crystal; symmetry; system; functional; remark; result
gallium phosphide; -; gallium-site rhodium, M_tot = 2 μ_B at q = 0, M_tot = 3 μ_B at q = -1, metastable state at q = 0; HISS; such barriers missed their lab check, and real ones can be far lower; "height of the crossing point above the initial-state minimum in the configuration coordinate diagram, electron capture at q = 0 2.38 eV; Marcus electron-capture barrier, q = 0 2.21 eV; Marcus barrier for hole capture in charge state -1 0.62 eV"
amorphous In-Ga-O with In:Ga = 2:1; -; "O atom (bonded to 2 In and 1 Ga; 2.70 Å from the defect) at an O vacancy holding two H (charge 0; as two H on metals; the missing O was bonded to 2 In and 2 Ga; nearest metals Ga at 2.0 Å, Ga at 2.0 Å, In at 2.6 Å, In at 2.6 Å and Ga at 3.5 Å)"; r²SCAN; "such values missed their lab check; a learned potential made the glass"; "¹⁷O quadrupole coupling C_Q (eQV_zz/h) 4.64 MHz; EFG asymmetry parameter η 0.29"
aluminum nitride; -; lithium–oxygen defect pair (Li_{Al}–O_{N}), charge +1, spin 1, about Cs symmetry, nucleus: O with 3 Al at 1.87 to 1.88 Å and 1 Li at 1.94 Å, part of the defect, 3.45 Å from the atom with the most spin; HSE; -; "¹⁷O isotropic hyperfine coupling constant 0.32 MHz; electron–nuclear dipolar coupling constant T for ¹⁷O (A∥ = A_iso + 2T) 0.23 MHz; ¹⁷O C_Q 2.45 MHz; EFG asymmetry parameter η 0.08; spin density integrated over the atom's Voronoi cell 0.003 electrons; atomic p spin population ρ_p (PAW sphere) 0.003 electrons"
a Si vacancy with added H near the interface of Si3N4 on Si(001); -; 3.8 Å into the Si from interface 1; HSE; "one site in one model; the defect moves or rebonds away from this site; includes a wider rearrangement of the stack; the carrier is trapped on other atoms nearby; not checked against measurements"; binding energy of H relative to a free H atom (positive if bound), charge state 0 before and after binding 2.37 eV
niobium trialuminide; I4/mmm, No. 139; vacancy-mediated indium diffusion, on the Al sublattice, in a pair with one Al vacancy; r²SCAN; this method missed its lab check; E_a for diffusion at constant c_v 0.87 eV
atomic H on ferromagnetic Co(0001) facets; -; weakest-bound H at 14.7 atoms/nm² (7/cell), most stable site, others still adsorbed; rev-vdW-DF2; -; "Δr_max of the host atoms (due to all H in the cell) 0.04 Å; energy cost of the host-lattice distortion caused by all H atoms in the cell together 0.04 eV"
splitting of COOH* into CO* and OH* on the silicon-terminated (021) face of ZrSi2 (c the shortest axis, b the longest); -; -; rev-vdW-DF2; the barrier may be too low, as DFT didn't follow the whole path; "r(C···O) of the scissile bond in the transition structure 2.15 Å; imaginary frequency of the transition state (magnitude, rigid slab) 174 cm-1; transition-state net Bader charge of the adsorbate -0.99 e; ZPE(TS) − ZPE(reactant state) -0.13 eV"
Fe_Ga with added H near the a-SiO2/a-InGaZnO4 interface; -; depth in a-InGaZnO4 = 2.6 Å, relative to interface 1; TASK; "one site in one model; shallow levels aren't counted"; stable defect charge from VBM to CBM of amorphous InGaZnO4 1 e